First-principles data

Calculations on the reaction Co(acac)2(g) + 3 AlH(CH3)2(g) → CoAl(s) + 2 AlH2(CH3)(g) + 2 CH2CCHCCH(g) + 4 CO(g) + 17/2 H2(g) (acac: acetylacetonate) with ωB97M(2) with measured sublimation enthalpies and rev-vdW-DF2's formation energy of the solid (remark: the same calculation in ωB97M-V missed its lab check) yield a ΔH_298K for the reaction of 12.93 eV.
Calculations on a Ga atom (with a share of the trapped electrons; neighbours O at 1.89, 1.93 and 1.94 Å; nearest metal Zn at 2.82 Å; 1.9 Å from the defect) at an O vacancy (charge 0; the missing O was bonded to 2 In, 1 Ga and 1 Zn; nearest metals Zn at 1.8 Å, Ga at 1.9 Å, In at 2.6 Å, In at 2.6 Å and Ga at 3.3 Å) in amorphous InGaZnO4 of low density (4.75 g/cm³) with HSE06 on r2SCAN geometries (remark: such values missed their lab check; a learned potential made the glass; the sign means little, as η is near 1) yield a ⁷¹Ga NMR quadrupolar coupling parameter C_Q of -13.3 MHz and an EFG asymmetry parameter η of 1.
With r2SCAN+rVV10, we obtain for a gain peak (mostly the rock of CH3 bonded to N; the higher in wavenumber of 2 such) in the infrared difference spectrum (after less before, reacting groups only, field normal to the surface, 20 cm-1 line width) of the step O-H* + Hf(NMe2)4 → O-Hf(NMe2)3* + HNMe2 on Ge(100)-(2×1) with coadsorbed OH and H (one pair per dimer, all OH along one edge of the dimer row) (1.3 nm² cell) (remark: not checked against measurements; this method's intensities are noisy on Si and Ge, and weak ones by twofold or more; the product may have lower forms) a per-cell gain in infrared absorption intensity, given as that of one equally tall line of 18 km/mol.
With GGA-PBEsol, we obtain for the Σ3 (771)_1/(113)_2 ATGB (rotation axis [1-10]) in diamond-cubic C (remark: not checked against measurements; a lower structure may exist; may depend on the cell's size) an interfacial energy of the grain boundary of 2.133 J/m^2.